CsHSe (R3m), Sb substituting for Se, 1 in 16 | DFT-PBEsol (remark: doubtful: the result may have an error that comes from the set-up or the analysis) | maximum local spin moment: 0.067 μ_B
BaCuAs (P213, #198), (001) face, 13.2-Å-thick slab | mTASK | valence band maximum below the vacuum level: 2.25 eV
MnVSb2O8 (Cmmm, #65) | DFT-PBEsol | frequency of the lowest Γ-point optical mode (negative values denote imaginary frequencies): 126.0 cm⁻¹
SnHg3S4 (I-42m, #121) | SCAN (remark: doubtful: it includes the strain energy of another functional's geometry) | ΔEf: -0.14 eV per atom
Ba2SrPb2Nb4O15 (P3m1, #156) | mBEEF (remark: doubtful) | hole effective mass mh* harmonically averaged over directions: 1.939 mₑ
AgAu3Sb (C2/c, #15) | r2SCAN-L (remark: doubtful: it includes the strain energy of another functional's geometry) | ΔEf: 0.08 eV per atom
TiMnFeCo (F-43m, #216), (110) face, 8.1-Å-thick slab | vdW-DF-C09 (remark: doubtful) | theoretical Eg: 0.00 eV
Y2Ni4ZnAs3 (P-4m2, #115), neutral Ni vacancy defect (site 1 of 3), 30-atom host supercell, chemical potentials taken from the elemental phases | MACE-MPA-0 (machine-learned potential) | ΔEf: 0.64 eV